{"compound": "gallium(III) nitride", "system": "Mn_Ga-B_Ga, charge 0, C1 symmetry, local vibrational mode: the 9th highest of 9, in a phonon gap", "method": "r2SCAN", "fractional contribution to the kinetic energy of the mode from one nitrogen atom located 1.62 Å from the defect boron": 0.30, "modal KE fraction (nearby N, higher value of 2)": 0.16, "KE(defect B)/KE(mode)": 0.12, "fraction of the mode's kinetic energy on a nearby N atom (smaller contribution of 2 such atoms)": 0.07, "fractional contribution to the kinetic energy of the mode from one nitrogen atom located 1.67 Å from the defect boron": 0.06, "fractional contribution to the kinetic energy of the mode from one nitrogen atom located 1.66 Å from the defect boron": 0.03}